Simulation summary

orthorhombic Ti₂Pd (Fmmm) by LDA (VWN) -> theoretical band gap 0.00 eV
HgMnSe2 (R3m) by r2SCAN (remark: not the ground state) -> lowest optical phonon at the zone centre (negative if imaginary) 18.08 cm⁻¹
rhombohedral Ca₄N₂HI (R3̄m) by r2SCAN+SOC -> energy of formation -1.17 eV/atom
trigonal MgHg₂Zn₃S₆ (P3m1), at 0.5 GPa by PBEsol (remark: without LO-TO splitting) -> top optical phonon 384 cm-1